Simulation summary

AgNa3O2 in Ibam, No. 72
functional: r²SCAN
ΔH_f: -1.18 eV/atom

RhTcGeAs in Pmn2_1, No. 31
functional: r²SCAN
ΔH_f: -0.34 eV/atom

PCl4 in Cm, No. 8
functional: r2SCAN+rVV10
ΔH_f: -0.80 eV/atom

OsSc2 in I4/mmm, No. 139
functional: r²SCAN
ΔH_f: -0.44 eV/atom